Crystal	System	Functional	Remark	Result
α-cristobalite SiO2(101) with 4.9 single silanols per nm²	Hf atom (in Br2H2HfN; bonded to N and 2 Br, and to 2 O of the surface) of the adsorbed product of the step O-HfBr3* + NH3 → O-HfBr2(NH2)* + HBr (earlier: HfBr4 binds at O-H and loses Br as HBr), coverage 0.61 per nm²	PBEsol ΔSCF on r2SCAN+rVV10 geometries	not checked against measurements; the product may have lower forms; less sure for a transition metal in a compound	E_B(Hf 4f7/2) − E_B(Hf 4f7/2 of Hf bonded to 4 Br in gas-phase HfBr4) -0.98 eV
amorphous InGaZnO4	11 O atoms (those within 4 Å of the defect) at an O vacancy (charge 0; the missing O was bonded to 1 In and 2 Ga; nearest metals Ga at 1.9 Å, In at 2.2 Å, Ga at 3.0 Å, In at 3.0 Å and Zn at 3.5 Å)	DFT-r2SCAN	not checked against measurements; a learned potential made the glass; includes a lasting rearrangement of the glass	initial-state ⟨E_B(defect) − E_B(no defect)⟩ for the O 1s level of the same atoms -0.07 eV